amorphous In-Ga oxide (In:Ga = 1:1), O atom (bonded to 3 Ga; to 1 In and 3 Ga without the defect; 1.94 Å from the defect) at an O vacancy (charge 0; the missing O was bonded to 3 Ga; nearest metals Ga at 1.4 Å, Ga at 1.9 Å, Ga at 2.3 Å, In at 3.4 Å and Ga at 3.7 Å) by DFT (r2SCAN) (remark: such values missed their lab check; a learned potential made the glass) => oxygen-17 quadrupolar coupling C_Q 5.11 MHz, EFG tensor asymmetry 0.56
low-density non-crystalline InGaZnO4 (mass density 5.24 g/cm³), O atom (bonded to 1 In, 1 Ga and 2 Zn; to 1 Ga and 2 Zn without the defect; 3.26 Å from the defect) at interstitial H (charge +1; as a hydroxyl; nearest metals Zn at 2.4 Å, Zn at 2.4 Å, Zn at 2.7 Å, In at 2.8 Å and Ga at 2.9 Å) by LAK on r²SCAN geometries (remark: such values missed their lab check; a learned potential made the glass; includes a lasting rearrangement of the glass) => oxygen-17 quadrupolar coupling C_Q 1.57 MHz
amorphous InGaZnO_x (In/Ga/Zn molar ratio 1/1/2), O atom (bonded to 1 Ga and 2 Zn; 3.35 Å from the defect) at interstitial H (charge -1; as H on metal; nearest metals Zn at 1.6 Å, Ga at 1.8 Å, Zn at 2.9 Å, Ga at 3.0 Å and Ga at 3.3 Å) by LAK on r²SCAN geometries (remark: such values missed their lab check; a learned potential made the glass; usually not the lowest form at this charge; includes a lasting rearrangement of the glass) => oxygen-17 quadrupolar coupling C_Q -3.47 MHz
amorphous Ga2O3, O atom (bonded to 3 Ga; 2.58 Å from the defect) at an O vacancy holding one H (charge -1; as H on metal; the missing O was bonded to 3 Ga; nearest metals Ga at 1.4 Å, Ga at 1.5 Å, Ga at 2.6 Å, Ga at 2.8 Å and Ga at 3.4 Å) by DFT (r2SCAN) (remark: such values missed their lab check; a learned potential made the glass; the structure isn't a minimum in HSE06; metals trap two of the electrons) => oxygen-17 quadrupolar coupling C_Q 6.54 MHz, EFG tensor asymmetry 0.51
amorphous InGaZnO_x (In/Ga/Zn molar ratio 2/1/2), O atom (bonded to 1 In and 2 Ga; 2.73 Å from the defect) at an O vacancy (charge +2; the missing O was bonded to 2 In, 1 Ga and 1 Zn; nearest metals Zn at 2.0 Å, Ga at 2.5 Å, In at 2.6 Å, In at 2.7 Å and Ga at 2.8 Å) by DFT (r2SCAN) (remark: such values missed their lab check; a learned potential made the glass) => oxygen-17 quadrupolar coupling C_Q 5.26 MHz, EFG tensor asymmetry 0.15
amorphous InGaZnO_x (In/Ga/Zn molar ratio 2/1/3), O atom (bonded to 3 Zn; 3.31 Å from the defect) at an O vacancy with one H 3.6 Å away (charge -1; as H on metal; the missing O was bonded to 1 In, 2 Ga and 1 Zn; the metals nearest to the vacant site are Ga at 1.3 Å, In at 1.7 Å, Zn at 2.7 Å, Ga at 3.1 Å and Zn at 3.3 Å) by DFT (r2SCAN) (remark: such values missed their lab check; a learned potential made the glass; metals trap two of the electrons, and in HSE06 such forms are almost never as stable as charge +1; the sign means little, as η is near 1) => oxygen-17 quadrupolar coupling C_Q 2.21 MHz, EFG tensor asymmetry 0.97
amorphous InGaZnO_x (In/Ga/Zn molar ratio 3/1/1), O atom (bonded to 3 In and 1 Zn; 2.99 Å from the defect) at an O vacancy (charge +2; the missing O was bonded to 1 In and 2 Ga; nearest metals Ga at 2.1 Å, Ga at 2.2 Å, In at 2.8 Å, In at 3.4 Å and In at 3.5 Å) by LAK on r²SCAN geometries (remark: such values missed their lab check; a learned potential made the glass) => oxygen-17 quadrupolar coupling C_Q 3.48 MHz
amorphous In-Ga oxide (In:Ga = 1:5), O atom (neighbours Ga at 1.90 Å (which has 4 O), Ga at 1.93 Å (4 O), Ga at 1.97 Å (4 O); 1.5 Å from the defect) at an O vacancy (charge +2; the missing O was bonded to 3 Ga; nearest metals Ga at 1.4 Å, Ga at 2.2 Å, Ga at 2.4 Å, Ga at 3.4 Å and Ga at 3.5 Å) by LAK on r²SCAN geometries (remark: such values missed their lab check; a learned potential made the glass; the structure isn't a minimum in HSE06; includes a lasting rearrangement of the glass) => oxygen-17 quadrupolar coupling C_Q 4.51 MHz, EFG tensor asymmetry 0.38